At the G0W0@ωB97X-D3(BJ)//ωB97X-D3(BJ) level, gaseous SnCl3(acac) (name: (acetylacetonato)trichlorotin) (remark: not checked against measurements) shows a BE of occupied level 26 (levels counted from the highest, degeneracies grouped) of 24.6 eV, a BE of occupied level 27 (levels counted from the highest, degeneracies grouped) of 25.2 eV, a BE of occupied level 28 (levels counted from the highest, degeneracies grouped) of 25.7 eV and a BE of occupied level 29 (levels counted from the highest, degeneracies grouped) of 32.7 eV.